Hf0.5Zr0.5O2:Pb (3.12 cat%) in the monoclinic P21/c phase with compensating V_O on 1.56% of sites, stress-free, Zr16Hf15PbO63 SQS supercell, one configuration by r2SCAN+rVV10 -> Born effective charge Z* of Pb (average) 3.34 e, Born effective charge Z* of Hf (average) 5.20 e, Born effective charge Z* of Zr (average) 5.26 e, Born effective charge Z* of O (average) -2.63 e
charge-compensated Pb-doped tetragonal ZrO2 (P42/nmc) with Pb on 3.12% of cation sites and vacancies on 1.56% of O sites, stress-free, Zr31PbO63 SQS supercell, one configuration by r2SCAN+rVV10 -> Born effective charge Z* of Pb (average) 3.27 e, Born effective charge Z* of Zr (average) 5.45 e, Born effective charge Z* of O (average) -2.73 e